1. Al(CH3)2* + CoCl2* -> Al(CH3)2Cl* + CoCl* on Al/Co-terminated CoAl (110): rev-vdW-DF2 (remark: this method missed its lab check; the saddle has no imaginary mode on a rigid slab; close to its periodic image, so may depend on the cell's size; a lower path, on which other bonds change too, may exist; the barrier may be too low, as DFT didn't follow the whole path) activation barrier from the separately adsorbed reactants 0.37 eV
2. reaction Ti(N(CH3)2)3(Cp)* + H* → Ti(N(CH3)2)2(Cp)* + HN(CH3)2* on Si-terminated C54-TiSi2(111): rev-vdW-DF2 (remark: this method missed its lab check; the saddle is only one stage's, and another may be higher; DFT didn't follow the whole path) activation barrier from the separately adsorbed reactants 0.86 eV
3. reaction of adsorbed cyclo[C(CH2CH3)CHCH(O)CHCH] with adsorbed O to adsorbed cyclo[C(CHCH3)CHCH(O)CHCH] and OH on Ru(10-11): RPBE//rev-vdW-DF2 activation barrier from the separately adsorbed reactants 1.42 eV
4. reaction dmap* + H2O* → Hdmap* + OH* on Cu(111), Hdmap: 1-dimethylamino-2-propanol, dmap: 1-dimethylamino-2-propoxide: r²SCAN+rVV10//rev-vdW-DF2 (remark: the same calculation in rev-vdW-DF2 missed its lab check; the top lies below the separated reactants or products) activation barrier from the separately adsorbed reactants 0.34 eV
5. MoO2Cl2* + Al* → MoO2Cl* + AlCl* step on the (110) surface of Mo: rev-vdW-DF2 (remark: this method missed its lab check; the barrier may be too low, as DFT didn't follow the whole path) activation barrier from the separately adsorbed reactants 0.76 eV
6. reaction Ir(EtCp)(CO)2* + H* → Ir(CO)2* + EtCpH* on Ir(111), EtCpH: 1-ethylcyclopentadiene: RPBE//rev-vdW-DF2 (remark: the saddle is only one stage's, and another may be higher; DFT didn't follow the whole path) activation barrier from the separately adsorbed reactants 1.59 eV
7. surface reaction Ni(TMEDA)Cl2(ads) + Al(C2H5)2(ads) → Ni(TMEDA)Cl(ads) + Al(C2H5)2Cl(ads) on NiAl(110) with Al/Ni termination, tmeda: tetramethylethylenediamine: r²SCAN+rVV10//rev-vdW-DF2 (remark: the same calculation in rev-vdW-DF2 missed its lab check; further bonds break past the saddle) activation barrier from the separately adsorbed reactants 0.28 eV
8. Nb(CH3)* + H* → Nb* + CH4* on the silicon-terminated (10-12) surface of NbSi2: RPBE//rev-vdW-DF2 (remark: the surface itself rearranges; the saddle is only one stage's, and another may be higher; DFT didn't follow the whole path) activation barrier from the separately adsorbed reactants 1.04 eV